cubic yttrium(III) oxide, Hf atom occupying an Y lattice site paired with interstitial H, charge +1, spin 1/2, on the Y site with 6 O at a mean 2.28 Å, about C1 symmetry, nucleus: Y with 6 O at 2.26 to 2.33 Å and 1 H at 2.41 Å, 2.41 Å from the atom with the most spin by PBEsol on HSE06 geometries (remark: this charge is never the stable one; the isotropic part lacks core polarization) → isotropic part of the ⁸⁹Y hyperfine tensor 6.12 MHz, anisotropic ⁸⁹Y hyperfine parameter b (A∥ = a + 2b) -0.15 MHz